First-principles data

We ran DFT-r2SCAN on CdHgTe$_{2}$(11$\bar{2}$0) surface (R3m) (4.7 Å slab) and found that its E$_{surf}$ is 0.17 J m⁻². When CdHgZnTe$_{3}$(11$\bar{2}$0) surface (P3m1) (6.7 Å slab) is calculated with MACE-MPA-0 (machine-learned potential), the E$_{surf}$ is 0.14 J m⁻². When NbPt$_{2}$(010) surface (Immm) (8.0 Å slab) is calculated with DFT-PBEsol (remark: doubtful: it includes the strain energy of another functional's geometry), the E$_{surf}$ is 3.18 J m⁻². We ran PET-MAD-S 1.6 (machine-learned potential) on BaCaGa$_{4}$P$_{4}$(11$\bar{2}$0) surface (P$\bar{3}$m1) (7.9 Å slab) and found that its E$_{surf}$ is 0.79 J m⁻². We ran PET-OMAD-S (machine-learned potential) on the (001) surface of orthorhombic PtSi (Pnma) (11.8 Å film) and found that its E$_{surf}$ is 1.69 J m⁻². When In$_{2}$GaAlO$_{6}$(11$\bar{2}$0) surface (R$\bar{3}$) (10.5 Å slab) is calculated with DFT-PBEsol, the E$_{surf}$ is 1.03 J m⁻². When GaAl$_{2}$Sb$_{3}$(11$\bar{2}$0) surface (P3m1) (4.3 Å slab) is calculated with DFT-PBEsol, the E$_{surf}$ is 0.52 J m⁻². When InGaAlAs$_{3}$(11$\bar{2}$0) surface (P3m1) (4.1 Å slab) is calculated with DFT-PBE (remark: doubtful: it includes the strain energy of another functional's geometry), the E$_{surf}$ is 0.46 J m⁻². We ran PET-OMat-S (machine-learned potential) on the (11-20) surface of CdHgZn3S5 (R3m) (3.9 Å film) and found that its E$_{surf}$ is 0.21 J m⁻². We ran DFT-PBEsol on Co$_{2}$PtAl(100) surface (I4/mmm) (5.5 Å slab) and found that its E$_{surf}$ is 2.40 J m⁻². We ran DFT-PBEsol on SrCu$_{2}$Ga(11$\bar{2}$0) surface (R$\bar{3}$m) (4.2 Å slab) and found that its E$_{surf}$ is 1.01 J m⁻². We ran DFT-PBEsol on the (110) surface of Fe2Co2PtNi (P4/mmm) (6.1 Å film) (remark: doubtful: it includes the strain energy of another functional's geometry) and found that its E$_{surf}$ is 2.56 J m⁻². We ran MACE-MPA-0 (machine-learned potential) on the (001) surface of NaLuO2 (I41/amd) (10.1 Å film) and found that its E$_{surf}$ is 0.89 J m⁻². We ran MEAM (force field) on the (001) surface of CoCu (Pmmn) (5.0 Å film) and found that its E$_{surf}$ is 1.45 J m⁻². We ran PET-MAD-S 1.6 (machine-learned potential) on tetragonal PdF$_{2}$(100) surface (7.2 Å slab) and found that its E$_{surf}$ is 0.73 J m⁻². We ran WC on the (010) surface of KNa2Cl3 (Immm) (11.8 Å film) and found that its E$_{surf}$ is 0.15 J m⁻². We ran MACE-MPA-0 (machine-learned potential) on Au$_{2}$S$_{3}$(010) surface (Fdd2) (3.6 Å slab) and found that its E$_{surf}$ is 0.34 J m⁻². We ran DFT-PBEsol on Y$_{2}$ScGaN$_{4}$(11$\bar{2}$0) surface (R3m) (8.2 Å slab) and found that its E$_{surf}$ is 2.10 J m⁻². When the (11-20) surface of CoAl (P-6m2) (5.4 Å film) is calculated with DFT-PBEsol, the E$_{surf}$ is 2.21 J m⁻². When NiSi(010) surface (Pmmn) (8.2 Å slab) is calculated with PET-OMAD-S (machine-learned potential), the E$_{surf}$ is 1.87 J m⁻². We ran DFT-PBEsol on the (010) surface of MgCdZnO3 (Cm) (5.0 Å film) and found that its E$_{surf}$ is 1.08 J m⁻². We ran PET-MAD-S 1.6 (machine-learned potential) on the (110) surface of HfZrO4 (I41/a) (7.2 Å film) and found that its E$_{surf}$ is 1.23 J m⁻². We ran SevenNet-l3i5 (machine-learned potential) on the (001) surface of rock-salt SrO (Fm-3m) (12.8 Å film) and found that its E$_{surf}$ is 0.52 J m⁻². When the (110) surface of zinc-blende InSb (F-43m) (4.7 Å film) is calculated with DFT (LDA) (remark: doubtful: it includes the strain energy of another functional's geometry), the E$_{surf}$ is 0.44 J m⁻².